Calculations on LiV4O8 (space group P1) with HSE06 yield a calculated Eg^dir of 1.80 eV and a crystallographic density Dx of 4.61 g/cm3.